First-principles data

| formula | theory | remark | result |
|---|---|---|---|
| P-62m CaAgP(10-10) on Pnma MoO3(100) | r2SCAN+rVV10 with HSE06 band edges | - | valence band offset of CaAgP with respect to MoO3 3.29 eV; conduction band offset of CaAgP with respect to MoO3 0.23 eV |
| BaSi on α-Ga2O3(0001) | r2SCAN with HSE06 band edges | this method failed its lab check | ΦBn -0.04 eV; ΦBp 4.67 eV |